DFT results

Crystal	Space group	Functional	Result
AgF4Pd	C2/c	DFT-HSE06	calculated smallest valence-to-conduction band separation at the same k-point 2.08 eV
alpha-Eu2GeS4	-	DFT-r2SCAN	stiffness coefficient c46 -1.7 GPa
Al3FeGe2Ti3	P-62m	DFT-r2SCAN	mean atomic volume 15.2 A^3/atom
C22H24CuN14O6	P-1	r²SCAN+rVV10	principal component of the electric field gradient at the copper site -5.04 ×10²¹ V/m²; Cu quadrupolar asymmetry parameter ηQ 0.73; size of the Cu NMR quadrupolar coupling CQ 26.8 MHz; highest zero-field quadrupole resonance frequency of the Cu nuclei 14.6 MHz
AuSbS2	P-1	r²SCAN+rVV10	stiffness coefficient c44 13.5 GPa; stiffness coefficient c55 8.5 GPa; stiffness coefficient c66 32.9 GPa; stiffness coefficient c14 9.9 GPa; stiffness coefficient c15 13.1 GPa; stiffness coefficient c16 23.4 GPa
BaS6Sr5	C2/m	r²SCAN+rVV10	bulk modulus K 53 GPa
Y4CS	P2/m	DFT-r2SCAN	magnetic moment 0.00 μ_B/atom
V2W3Cr4	P-3m1	DFT-r2SCAN	magnetic moment 0.00 μ_B/atom
BaF8Li2Np	C2	r²SCAN+U	electron occupation of the 2p subshell per fluorine atom 5.6; VBM-referenced center of mass of the occupied F 2p partial DOS -3.20 eV
AgGaMo2O8	P-3m1	DFT-r2SCAN	mean atomic volume 14.6 A^3/atom
As4Ba2SnZn2	C2/m	r²SCAN+rVV10	formation enthalpy -0.75 eV per atom
Cl8KRb2W	P-1	r²SCAN+U+rVV10	shortest W–Cl bond length 2.30 angstrom; shortest K–Cl bond length 2.95 angstrom; shortest Rb–Cl bond length 3.13 angstrom
HfPd2	Cmcm	DFT-r2SCAN	principal component of the electric field gradient at the hafnium site 5.25 ×10²¹ V/m²; Hf quadrupolar asymmetry parameter ηQ 0.38; size of the Hf NMR quadrupolar coupling CQ 428 MHz; highest zero-field quadrupole resonance frequency of the Hf nuclei 90.3 MHz
Y3Mg3CuSn2	P-62m	DFT-r2SCAN	interband part of Im ε(ω) at a photon energy of 0.5 eV 24; interband part of Im ε(ω) at a photon energy of 0.75 eV 31; interband part of Im ε(ω) at a photon energy of 1 eV 27; interband part of Im ε(ω) at a photon energy of 1.25 eV 28; interband part of Im ε(ω) at a photon energy of 1.5 eV 25; interband part of Im ε(ω) at a photon energy of 2 eV 23
Ag2Br8Pu	C2/m	r²SCAN+rVV10 shifted to the HSE06 gap	long-wavelength refractive index 2.14; optical dielectric constant 4.58; refractive index at a wavelength of 589 nm 2.14; zero-frequency electronic birefringence Δn(0) 0.432; Δn(589 nm) 1.023; photon energy at which the direct absorption coefficient reaches 1 μm⁻¹ 1.83 eV
cobalt arsenate	P21/c	r²SCAN+U	bulk modulus K 105 GPa
CHfInNb	P-3m1	DFT-r2SCAN	density of states at the Fermi level with spin-orbit coupling 0.25 per eV per atom
Tm2Zn17	R-3m	DFT-r2SCAN	interband part of Im ε(ω) at a photon energy of 3 eV 23; interband part of Im ε(ω) at a photon energy of 5 eV 5.3
BiNaO8S2	P21/m	DFT-r2SCAN	mean atomic volume 13.2 A^3/atom
Cu2LaSr	R3m	r²SCAN+rVV10	stiffness coefficient c11 56.7 GPa; stiffness coefficient c12 35.6 GPa; stiffness coefficient c13 17.9 GPa; stiffness coefficient c33 35.7 GPa; stiffness coefficient c44 8.9 GPa; stiffness coefficient c14 3.8 GPa
In2O49P12Si2Ti6	R-3	DFT-r2SCAN	bulk modulus of elasticity 79.2 GPa
Ba3Fe3O8	Amm2	r²SCAN+U	magnetic moment 0.29 μ_B/atom
F5Mn3O	Cmmm	DFT-HSE06	calculated Eg 0.00 eV
As2Ga2Sr	P63/mmc	DFT-r2SCAN	ab-plane hole mass 0.49 m0; c-axis hole mass mh,c 0.045 m0